DFT results

- ThCuNO in P4/nmm: LAK hole effective mass (harmonic mean over directions) 0.550 m_e